{"formula": "amorphous 1:3:6 indium-gallium-zinc oxide", "case": "O atom (bonded to 1 Ga and 3 Zn; 2.79 Å from the defect) at an O vacancy holding two H (charge +2; as one H on metal and a hydroxyl; the missing O was bonded to 1 Ga and 3 Zn; nearest metals Ga at 1.7 Å, Zn at 2.0 Å, Zn at 2.1 Å, Zn at 2.4 Å and Ga at 3.3 Å)", "xc": "LAK on r²SCAN geometries", "remark": "such values missed their lab check; a learned potential made the glass; includes a lasting rearrangement of the glass", "oxygen-17 quadrupolar coupling C_Q [MHz]": -2.12}
{"formula": "HMe-amd adsorbed on Al-terminated θ-CuAl2(001)", "case": "HMe-amd: N,N'-dimethylacetamidine", "xc": "rev-vdW-DF2", "shortest N–Al bond length between adsorbate and surface [Å]": 1.97, "shortest C–Al bond length between adsorbate and surface [Å]": 2.06, "longest C-N bond length in the adsorbate [Å]": 1.55, "intramolecular C–C bond length of the adsorbed species [Å]": 1.53}
{"formula": "vacancy-compensated Ca-doped Pca2₁ Hf0.5Zr0.5O2, Ca on 3.12% of cation sites and vacancies on 1.56% of O sites", "case": "(111)-oriented film at +3% epitaxial strain, biaxial, one Zr16Hf15CaO63 special quasirandom structure, uniform switching in which polar layers become spacers and vice versa", "xc": "HSE06 on r²SCAN+rVV10 geometries", "remark": "not checked against measurements; may be too low, as this method's own top may lie elsewhere", "ferroelectric switching barrier [meV per formula unit]": 19.2}
{"formula": "Cu2O(100) with 5.6 bridging OH per 100 Å² (model for the native oxide on copper)", "case": "reaction O-H* + Mo(NtBu)2(NMe2)2 → O-Mo(NtBu)(NHtBu)(NMe2)2* (Mo(NtBu)2(NMe2)2 = bis(tert-butylimido)bis(dimethylamido)molybdenum), 1.43 nm² supercell", "xc": "rev-vdW-DF2//r²SCAN+rVV10", "remark": "not checked against measurements", "E(adsorbed products) − E(separated reactants) [eV]": -1.20}
{"formula": "amorphous In-Ga-Zn oxide (In:Ga:Zn = 10:1:1)", "case": "In atom (neighbours O at 2.08, 2.14, 2.26 and 2.26 Å; H at 1.76 Å; nearest metal In at 3.26 Å; 1.76 Å from the defect) at interstitial H (charge -1; as H on metal; nearest metals In at 1.8 Å, In at 2.1 Å, Ga at 2.9 Å, In at 3.6 Å and In at 3.7 Å)", "xc": "HSE06 ΔSCF on r²SCAN geometries", "remark": "not checked against measurements; a learned potential made the glass; usually not the lowest form at this charge; without the cell's charged background, about 0.2 eV higher per unit of positive charge", "In 3d XPS binding energy shift vs. the mean over In atoms in the defect-free film [eV]": 0.18}
{"formula": "an isolated pair of neutral Hg and Tl atoms", "case": "lowest electronic state found, head-on collision, by centre-of-mass energy", "xc": "scalar-relativistic LDA", "remark": "not checked against measurements", "apsis of the collision at 300 eV [Å]": 1.067, "apsis of the collision at 1000 eV [Å]": 0.808, "apsis of the collision at 3000 eV [Å]": 0.605}
{"formula": "interstitial vanadium inside the layer in free-standing monolayer 2H-WSe2", "xc": "rev-vdW-DF2", "remark": "the same atoms are lower as another defect; such values missed their lab check", "donor level (+/0) above E_v [eV]": 0.85, "donor level (+/0) below E_c [eV]": 0.75, "charge-state transition energy E(+1/0) on the absolute vacuum scale [eV]": -4.47, "acceptor level (0/−) above E_v [eV]": 1.74, "acceptor level (0/−) below E_c [eV]": -0.14, "charge-state transition energy E(0/-1) on the absolute vacuum scale [eV]": -3.57}
{"formula": "amorphous 5:1:3 indium-gallium-zinc oxide", "case": "O atom (bonded to 3 In; 3.41 Å from the defect) at an O vacancy (charge 0; the missing O was bonded to 4 In; nearest metals In at 1.8 Å, In at 2.2 Å, In at 2.3 Å, In at 2.5 Å and In at 3.7 Å)", "xc": "r²SCAN", "remark": "such values missed their lab check; a learned potential made the glass", "oxygen-17 quadrupolar coupling C_Q [MHz]": 6.11, "quadrupole asymmetry parameter η": 0.40}
{"formula": "a-In-Zn-O (cation ratio In:Zn = 1:3)", "case": "O atom (bonded to 4 Zn; 3.73 Å from the defect) at interstitial H (charge -1; as a hydroxyl; nearest metals Zn at 2.3 Å, Zn at 2.5 Å, Zn at 2.6 Å, In at 2.7 Å and Zn at 3.0 Å)", "xc": "r²SCAN", "remark": "not checked against measurements; a learned potential made the glass; it may ionize in a larger cell; metals trap two of the electrons, and in HSE06 such forms are almost never as stable as charge +1; without the cell's charged background, about 0.2 eV higher per unit of positive charge; with the core hole its sign may differ", "initial-state O 1s core-level binding energy shift relative to the O average in the defect-free film [eV]": 0.27, "initial-state O 1s core-level shift (CLS) from the same atom's binding energy in the pristine structure [eV]": 0.08}
{"formula": "HexSH adsorbed on bare β-Mo2N(001)", "case": "coverage 0.69 per nm², reacted: split into C6H13S (on Mo) and H (on Mo), 1 S-H bond opened", "xc": "rev-vdW-DF2", "remark": "the same calculation in r2SCAN+rVV10 missed its lab check; the surface is metastable, as it has a lower form; other products may be lower", "energy of reactive adsorption from the gas phase, negative for exothermic adsorption [eV]": -3.16}
{"formula": "Sr5Al9", "sg": "R-3m", "case": "r2SCAN structure", "xc": "HSE06 + Boltzmann transport with a constant mean free path", "remark": "not checked against measurements", "Δρ_⊥/ρ_0 (orbital, averaged over three axes, Bλ = 100 T·nm) [%]": 3.9, "Δρ_⊥/ρ_0 (orbital, averaged over three axes, Bλ = 1000 T·nm) [%]": 110, "orbital contribution to the longitudinal magnetoresistance at Bλ = 100 T nm, averaged over x, y and z [%]": 2.2, "orbital contribution to the longitudinal magnetoresistance at Bλ = 1000 T nm, averaged over x, y and z [%]": 32}
{"formula": "the aqueous cleavage of the Si-Si bond of SiH2(OH)-Si(SiH3)2GeH3 (a cluster model of SiGe) by HF2⁻", "case": "3 further explicit waters, etchant at 1 mol/L, associative path", "xc": "PBE0-D3(BJ)/SMD//B3LYP-D4", "remark": "this method missed its lab check; the change with temperature is unreliable; rough, as its top isn't a saddle", "log10 of the Eyring rate constant per bond (s⁻¹) at 80 °C and 1 M etchant": -0.4}
{"formula": "gas-phase DEA reaction ClOF + e⁻ → ClO + F⁻", "xc": "CCSD(T)//ωB97X-D3(BJ)", "remark": "not checked against measurements", "thermodynamic energy threshold E_thr at 0 K [eV]": -1.80}
{"formula": "β-Ga2O3", "sg": "C2/m, no. 12", "case": "nitrogen in an interstitial position, charge +1, spin 1, about Cs symmetry, nucleus: O with 1 N at 1.22 Å and 1 Ga at 2.01 Å, 1.22 Å from the atom with the most spin", "xc": "HSE06", "isotropic ¹⁷O HFCC [MHz]": -31.8, "¹⁷O dipolar hyperfine coupling T (A∥ = a_iso + 2T) [MHz]": 29.9, "oxygen-17 quadrupole coupling constant (QCC) [MHz]": -6.23, "η": 0.20, "N↑ − N↓ in the atom's Voronoi cell [electrons]": 0.635, "PAW-sphere s spin population of the atom [electrons]": 0.011}
{"formula": "gas-phase ion-pair process e⁻ + Rh(NH2)2 → Rh(NH2)⁺ + NH2⁻ + e⁻", "xc": "CCSD(T)//ωB97X-D3(BJ)", "remark": "not checked against measurements", "thermodynamic energy threshold E_thr at 0 K [eV]": 9.80}
{"formula": "amorphous Ga-Zn oxide (Ga:Zn = 1:1)", "case": "90 O atoms, defect-free, quenched sample 2", "xc": "r²SCAN", "remark": "not checked against measurements; a learned potential made the glass", "initial-state O 1s BE shift vs. the overall O mean, averaged over the 29 atoms with 2 Ga and 1 Zn nearest neighbors [eV]": -0.03, "initial-state O 1s BE shift vs. the overall O mean, averaged over the 11 atoms with 2 Ga and 2 Zn nearest neighbors [eV]": 0.35, "mean O 1s core-level binding-energy shift in the initial-state approximation for the 11 sites bonded to 3 Ga, with respect to the mean of all O sites [eV]": 0.29, "initial-state O 1s BE shift vs. the overall O mean, averaged over the 18 atoms with 1 Ga and 2 Zn nearest neighbors [eV]": -0.39, "initial-state O 1s BE shift vs. the overall O mean, averaged over the 12 atoms with 1 Ga and 3 Zn nearest neighbors [eV]": 0.08, "mean O 1s core-level binding-energy shift in the initial-state approximation for the 5 sites bonded to 4 Zn, with respect to the mean of all O sites [eV]": -0.07}
{"formula": "adlayer of SiF on Si-terminated TiSi2(111) in the C54 phase", "case": "surface cell area 1.36 nm²", "xc": "rev-vdW-DF2", "remark": "lies above a mixture of thinner and denser layers in rev-vdW-DF2", "eΦ at an adsorbate coverage of 7.3 per nm² [eV]": 5.95, "layer-averaged Bader charge of the adsorbates at a surface density of 7.3 nm⁻² [e]": -0.19}
{"formula": "gaseous 2,3-dimethyl-1,3-butadiene (dmbd)", "case": "C atom (bonded to 2 H and C; one of 2 alike), molecule in isolation", "xc": "r²SCAN ΔSCF on r²SCAN+rVV10 geometries", "C 1s core-electron binding energy (CEBE) relative to vacuum after calibration to a single measured line [eV]": 289.65, "C 1s XPS peak shift in binding energy, referenced to C with 4 bonded H neighbours in CH4 vapour [eV]": -1.20, "C 1s CLS in the initial-state approximation, relative to C bonded to 4 H in an isolated CH4 molecule [eV]": 0.32, "final-state effect on the C 1s core-electron binding energy shift from C bonded to 4 H in gaseous CH4 [eV]": -1.52}
{"formula": "pair of neutral Ar and Kr atoms in vacuum", "case": "lowest-lying state found, central collision (b = 0), energy in the centre-of-mass frame", "xc": "scalar-relativistic r²SCAN", "remark": "this method missed its lab check on noble gases' repulsion below 80 eV", "apsis of the collision at 1 eV [Å]": 2.553, "apsis of the collision at 3 eV [Å]": 2.228, "apsis of the collision at 10 eV [Å]": 1.844, "apsis of the collision at 30 eV [Å]": 1.464, "apsis of the collision at 100 eV [Å]": 1.082, "apsis of the collision at 300 eV [Å]": 0.795}
{"formula": "theta-Al2O3", "case": "pair made of fluorine incorporated on the oxygen sublattice and hydrogen in an interstitial position, global-minimum configuration found for each charge state", "xc": "HSE06", "remark": "the pair may not be bound; not checked against measurements", "transition level (2+/0) above E_v [eV]": 3.65, "pressure dependence of the (+2/0) level above E_V, d(E_T − E_V)/dP [meV/GPa]": 4, "∂(E_CBM − ε(+2/0))/∂P [meV/GPa]": 42}
{"formula": "amorphous 2:1:1 indium-gallium-zinc oxide", "case": "In atom (bonded to 5 O; 3.76 Å from the defect) at an O vacancy holding one H (charge -1; as H on metal; the missing O was bonded to 2 In and 2 Zn; nearest metals Zn at 1.5 Å, Zn at 2.1 Å, In at 2.5 Å, In at 2.5 Å and In at 2.9 Å)", "xc": "r²SCAN", "remark": "not checked against measurements; a learned potential made the glass; it may ionize in a larger cell; metals trap two of the electrons, and in HSE06 such forms are almost never as stable as charge +1; includes a lasting rearrangement of the glass; without the cell's charged background, about 0.2 eV higher per unit of positive charge; with the core hole its sign may differ", "initial-state In 1s core-level binding energy shift relative to the In average in the defect-free film [eV]": -0.24, "initial-state In 1s core-level shift (CLS) from the same atom's binding energy in the pristine structure [eV]": -0.03}
{"formula": "aqueous-phase rupture of the Si–O linkage by the HF2⁻ ion in tin silicate modeled as the cluster Si(OH)3-OSn(OH)3", "case": "explicit solvation by 3 further H2O, 1 mol dm⁻³ etchant, by an associative mechanism", "xc": "PBE0-D3(BJ)/SMD//B3LYP-D4", "remark": "this method missed its lab check; includes the metal's uptake of water; the metal may hold too few waters; forms with a further bridge, which can be much lower, were left out", "relative Gibbs energy of the pre-reactive complex (25 °C, separated reactants as zero) [kJ mol⁻¹]": -39.6, "ΔG of TS1 for Si-F bond formation at 25 °C with respect to the separate reactants [kJ mol⁻¹]": 10.4, "Gibbs free energy at 25 °C of adduct intermediate Int1 referenced to the infinitely separated reactants [kJ mol⁻¹]": -4.6, "G_rel of intermediate 2 (adduct, 25 °C, reference: reactants at infinite separation) [kJ mol⁻¹]": -7.9, "TS3 Gibbs energy vs. free reactants (3 H transfers, 25 °C) [kJ mol⁻¹]": 6.6, "relative Gibbs energy of intermediate 3 (adduct, 25 °C, separated reactants = 0) [kJ mol⁻¹]": -24.4}
{"formula": "reduced-density amorphous InGaZnO4 (ρ = 5.24 g cm⁻³)", "case": "O atom (bonded to 1 In, 1 Ga and 2 Zn; 3.43 Å from the defect) at an O vacancy holding one H (charge -1; as H on metal; the missing O was bonded to 1 Ga and 2 Zn; nearest metals Zn at 1.3 Å, Zn at 1.6 Å, Ga at 1.7 Å, In at 3.1 Å and Zn at 3.5 Å)", "xc": "r²SCAN", "remark": "such values missed their lab check; a learned potential made the glass; metals trap two of the electrons, and in HSE06 such forms are almost never as stable as charge +1", "oxygen-17 quadrupolar coupling C_Q [MHz]": 2.53, "quadrupole asymmetry parameter η": 0.57}
{"formula": "amorphous SiO2 with 4.1 OH per nm²", "case": "reaction O-H* + MoCl5 → O-MoCl4* + HCl at a full inhibitor layer of butyltrihydroxysilane (bound by Si(nBu)(OH)3 + H* → SiC4H11O2* + H2O; 2.8 per nm²), less one molecule per cell,, 1.45 nm² cell", "xc": "HSE06-D3(BJ)//r²SCAN+rVV10", "remark": "not checked against measurements; one patch of a glass that a learned potential made; the slab has a lower form", "transition-state energy relative to the separated reactants [eV]": -0.27, "activation energy from the adsorbed state [eV]": 1.18, "change in transition-state energy on inhibition, inhibited minus uninhibited, most favourable site on each surface [eV]": 0.24, "E(adsorbed products) − E(separated reactants) [eV]": -0.51, "energy of the separated products relative to the separated reactants [eV]": -0.07}